Simulation summary

Crystal & System & Functional & Kinetic energy of the SiH along the normal (at 100.53 fs) [eV] & Kinetic energy of the SiH along the normal (at 124.87 fs) [eV] & Kinetic energy of the SiH along the normal (at 150.03 fs) [eV] \\
\hline
4H-SiC(0001):H, one H per outermost Si atom & recoil ejection of SiH from the surface, SiH launched as a whole with 13.21 eV along the outward normal, its Si having 3 bonds to surface C and lying 1.49 Å below the outermost atom, 0.98 nm² surface cell, T = 0 K, single trajectory & r2SCAN molecular dynamics & 0.64 & 0.59 & 0.57 \\